With r²SCAN+SOC, we obtain for Ta<sub>3</sub>CdN (Cmcm) a density of states within about 0.2 eV of the Fermi energy of 0.295 states/eV per atom.
Calculations on Ge<sub>4</sub>SiC (P3m1) (at p = 10 GPa) with rSCAN yield a density of states within about 0.2 eV of the Fermi energy of 0.135 states/eV per atom.
With r²SCAN-L, we obtain for Ti<sub>3</sub>MoGa<sub>2</sub> (Cmmm) a density of states within about 0.2 eV of the Fermi energy of 0.407 states/eV per atom.
Calculations on Sr<sub>2</sub>Ni<sub>4</sub>GeP<sub>3</sub> (Amm2) with vdW-DF-C09 yield a density of states within about 0.2 eV of the Fermi energy of 0.579 states/eV per atom.
Calculations on TiNb<sub>2</sub>Ru<sub>4</sub>Al (R-3m) ((0001) in-plane biaxial strain of -2%) with r²SCAN+D3(BJ)-ATM yield a density of states within about 0.2 eV of the Fermi energy of 0.296 states/eV per atom, a total energy per atom referenced to zero strain of 16.25 meV per atom and an average in-plane normal stress (+ tensile, − compressive) of -9.059 GPa.
Calculations on Hf<sub>2</sub>S (dihafnium sulfide) (P6<sub>3</sub>/mmc) (-2.4% uniaxial strain parallel to [1-100]) with AM05 (remark: doubtful) yield a density of states within about 0.2 eV of the Fermi energy of 0.494 states/eV per atom.
With DFT-LDA, we obtain for YHfFe<sub>2</sub>CGe<sub>2</sub> (Cm) a density of states within about 0.2 eV of the Fermi energy of 0.515 states/eV per atom.
With BLYP, we obtain for HfRh (P4/mmm) (constrained to the TiRh lattice) a density of states within about 0.2 eV of the Fermi energy of 0.902 states/eV per atom and an avg. Fermi velocity v<sub>F</sub> of 4.881 10⁵ m/s.
Calculations on NiAs-type aluminum arsenide with AM05 yield a density of states within about 0.2 eV of the Fermi energy of 0.205 states/eV per atom and an avg. Fermi velocity v<sub>F</sub> of 6.835 10⁵ m/s.
Calculations on Ti3Mo4 (I4/mmm) (at 2.5 GPa) with DFT-LDA yield a density of states within about 0.2 eV of the Fermi energy of 1.073 states/eV per atom.
Calculations on Ru<sub>2</sub>Co<sub>3</sub>Rh (Pmm2) with r2SCAN meta-GGA yield a density of states within about 0.2 eV of the Fermi energy of 0.914 states/eV per atom and a maximum spin magnetic moment on a single atom of 2.060 μB.
Calculations on Pt2ZnPb2 (P-3m1) (on the lattice of Pt2ZnGa2) with HSE06 hybrid DFT yield a density of states within about 0.2 eV of the Fermi energy of 0.236 states/eV per atom.